formula & symmetry & system & functional & remark & result \\
\hline
rhombohedral ordered Mg0.5Zn0.5S & R3m & - & DFT-r2SCAN & - & ρ_calc 3.029 g/cm^3; average nearest-neighbour interatomic distance 2.369 Å; a-axis length 3.901 Å; c-axis length 38.39 Å; mean distance d_avg of the 4 nearest atoms from the S site 2.393 Å \\
cubic AgAuSn & F-43m & - & DFT-PBEsol & - & cell volume per atom 21.8 Å^3/atom \\
tetragonal La3Zn2N3P2 & I4/mmm & - & DFT-r2SCAN & - & DOS within ~0.2 eV of E_F 0.395 states/eV per atom \\
monoclinic PtTa2Te6 & C2/m & in the PtV2Te6 lattice & HSE06+D3(BJ) & - & calculated VBM–CBM gap 0.00 eV \\
trigonal TlNiInF6 & P312 & - & PBEsol+SOC & - & highest spin magnetic moment among all atomic sites 1.660 Bohr magnetons; maximum absolute local orbital moment 0.163 Bohr magnetons \\
rhombohedral LuGaB2O6 & R-3 & - & HSE06+BSE & doubtful & E_B of the lowest-lying direct exciton 1.592 eV; spectral position of the lowest-energy bright exciton 5.708 eV; n(589 nm) with excitonic effects 1.917 \\
orthorhombic Pb3Se4 & Pbam & - & MACE-MPA-0 (machine-learned potential) & - & cell volume per atom 31.7 Å^3/atom \\
Hf2TiSe4Te2 & Cm & - & MS-B86bl & - & DOS within ~0.2 eV of E_F 0.216 states/eV per atom \\
tetragonal Ba2Y2O4IBr & P4mm & - & DFT-HSE06 & - & calculated VBM–CBM gap 3.92 eV \\
RuInF6 & R-3m & - & DFT-PBEsol & not the ground state & G_Hill 5.36 GPa; E_Hill 14.24 GPa; elastic modulus C11 22.28 GPa; elastic modulus C12 14.65 GPa; elastic modulus C13 5.33 GPa; elastic modulus C33 28.85 GPa \\
C10O10Mn2 & C2/c & - & r2SCAN+rVV10 & doubtful & hole conductivity effective mass (directional harmonic mean) 8.738 m_e \\
orthorhombic Cd3HgS3Se & Amm2 & - & DFT-HSE06 & - & formation energy -0.61 eV/atom \\
monoclinic BaGe3Te4 & Pm & +1.5% biaxial strain parallel to (100) & GLLB-SC & - & electron effective mass 0.34 m_e \\
monoclinic K3AsP2 & C2/c & +1.6% [100] uniaxial strain & PET-MAD-S 1.6 (machine-learned potential) & - & cell volume per atom 33.2 Å^3/atom \\
ZnSc2GeO6 & P-3m1 & - & rev-vdW-DF2 & - & ρ_calc 4.455 g/cm^3; average nearest-neighbour interatomic distance 1.998 Å; a-axis length 3.270 Å; c-axis length 13.04 Å; mean distance d_avg of the 4 nearest atoms from the Sc site 1.952 Å \\
orthorhombic ordered Cd0.25Hg0.75Te & Pmn2_1 & - & DFT-HSE06 & - & calculated direct band gap 0.324 eV \\